Computed values

| Formula | Space group | System | measured | Method | Remark | Result |
|---|---|---|---|---|---|---|
| CoIn4 | Pm-3m | - | - | DFT-PBEsol | - | D(E) averaged from about 0.2 eV below to about 0.2 eV above EF 0.451 states/eV per atom; polycrystalline shear modulus in the Voigt-Reuss-Hill approximation 23.43 GPa; modulus of elasticity (Hill average) 62.76 GPa; C11 152.6 GPa; C12 21.19 GPa; C44 9.72 GPa |
| trigonal CdHgS2 | P3m1 | 4/4 superlattice | - | DFT-HSE06 | - | theoretical E_gap 0.79 eV |
| monoclinic ZnCdP4 | Pc | applied [010]–[001] shear of +1.5% | - | PET-OMat-S (machine-learned potential) | - | ΔE vs. the undeformed cell 0.551 meV per atom; shear stress 0.518 GPa |
| trigonal InB3AsSb3 | P3m1 | - | - | PET-MAD-S 1.6 (machine-learned potential) | without LO-TO splitting | ω_max(Γ) 642 cm^-1 |
| tetragonal MoFe3Si2 | P4/mmm | - | - | DFT-r2SCAN | - | formation energy -0.10 eV per atom |
| YNiRh | P-6m2 | on the lattice of YNiCu | - | DFT-PBEsol | - | mean nearest-neighbor separation 2.546 Å; average distance from the Rh site to its 3 nearest neighbors 2.342 Å |
| Mn4S3Te | Cm | - | - | vdW-DF-cx | not the ground state | magnetic moment per atom 2.44 Bohr magnetons per atom |
| GePb2C2Sn | P3m1 | - | - | TPSS | - | D(E) averaged from about 0.2 eV below to about 0.2 eV above EF 0.421 states/eV per atom |
| monoclinic HgZn2Se3 | Cc | - | - | DFT-r2SCAN | - | conduction-band effective mass 0.08 m_0 |
| orthorhombic SiTe2 | Ibam | +1.5% isotropic strain within the (001) plane | - | r2SCAN+D3(BJ) | - | lowest q = 0 optical phonon frequency ν_opt (minus sign if imaginary) 40.01 cm^-1 |
| trigonal GeSi2 | P-3m1 | at 1 GPa | - | ωB97X | - | theoretical minimum direct energy gap 6.216 eV |
| cubic Sc3ZnS | Pm-3m | - | - | DFT-PBEsol | - | atomic volume 21.2 A^3/atom |
| cubic MnAu2Ga | Fm-3m | uniaxial strain ε = +1.2% along [110] | - | SCAN+rVV10 | - | magnetic moment per atom 1.04 Bohr magnetons per atom |
| orthorhombic Ga4NP3 | Pmm2 | - | - | DFT-r2SCAN | - | atomic volume 17.7 A^3/atom |
| SrAlGaB2O7 | R3 | +1.5% biaxial strain in the (0001) plane | - | DFT-PBEsol | - | lowest q = 0 optical phonon frequency ν_opt (minus sign if imaginary) 31.10 cm^-1 |
| tetragonal B2AsN | P-4m2 | at 8 GPa | - | SG4 | without LO-TO splitting | ω_max(Γ) 857 cm^-1 |
| tetragonal CoPdPt2Ni4Ge2Si2 | I4mm | - | - | MACE-MPA-0 (machine-learned potential) | - | polycrystalline shear modulus in the Voigt-Reuss-Hill approximation 36.33 GPa; modulus of elasticity (Hill average) 101.9 GPa; Γ-point frequency of the computational cell's topmost phonon branch 399.0 cm^-1; energy of mixing ΔE_mix (reference states: PdPtNi2GeSi and CoPtNi2GeSi, both in space group P4mm) 5.394 meV per atom; VRH Poisson's ratio 0.402; longitudinal sound speed in the polycrystalline material 4.576 km s⁻¹ |
| BaAu2Zn2 | I4/mmm | - | - | PET-OMAD-S (machine-learned potential) | - | lowest q = 0 optical phonon frequency ν_opt (minus sign if imaginary) 50.14 cm^-1 |
| cubic perovskite SrFeO3 | - | - | ordered moment = 2.7 μB (cubic perovskite, for Fe, 77 K, stoichiometric, helical order) | DFT-HSE06 | - | D(E) averaged from about 0.4 eV below to about 0.4 eV above EF 0.078 states/eV per atom; DOS spin polarization near EF 98.74 %; maximum spin magnetic moment on a single atom 3.638 μB |
| tetragonal CuAl2PS2 | I-4m2 | - | - | PET-OMat-S (machine-learned potential) | - | C44 48.59 GPa; VRH Poisson's ratio 0.299; longitudinal sound speed in the polycrystalline material 6.570 km s⁻¹; transverse acoustic velocity vT in polycrystalline form 3.516 km s⁻¹; Debye temperature (elastic) 435.1 K |
| cubic Na2LiSb | F-43m | - | - | DFT (LDA) | - | conduction-band effective mass 0.26 m_0 |
| TiRh7 | Fm-3m | - | - | vdW-DF3-opt1 | - | theoretical E_gap 0.00 eV |
| hexagonal YCu2Zn3 | P6/mmm | - | - | DFT-PBEsol | - | atomic volume 15.3 A^3/atom |
| monoclinic Ba4Zn2Sb3P | Cm | - | - | AM05 | - | theoretical E_gap 0.54 eV |
| orthorhombic Ba4BiAsO8 | Cmmm | lattice parameters set to Ba4BiSbO8 values | - | rev-vdW-DF2 | - | theoretical E_gap 1.52 eV |
| monoclinic RbPbH2 | C2 | - | - | DFT-HSE06 | - | theoretical minimum direct energy gap 2.159 eV; directional harmonic mean hole mass ⟨1/mh*⟩⁻¹ 1.230 m_0 |
| tetragonal Co2NbSi2 | I4/mmm | +2.4% isotropic strain within the (100) plane | - | DFT (LDA) | - | lowest q = 0 optical phonon frequency ν_opt (minus sign if imaginary) 146.0 cm^-1 |
| monoclinic AgGaP2S6 | C2 | - | - | HSE06+D3(BJ) | - | atomic volume 19.6 A^3/atom |
| monoclinic SiSn | Cm | - | - | DFT-r2SCAN | - | atomic volume 26.9 A^3/atom |
| orthorhombic Nb5Cu | Cmmm | - | - | HISS | - | lowest q = 0 optical phonon frequency ν_opt (minus sign if imaginary) 113.5 cm^-1 |
| hexagonal Ti2S | P6_3/mmc | lattice parameters set to Hf2S values | - | DFT (LDA) | - | D(E) averaged from about 0.2 eV below to about 0.2 eV above EF 0.940 states/eV per atom |
| BaSr2Ga4O9 | R32 | - | - | DFT-PBEsol | - | conduction-band effective mass 0.25 m_0 |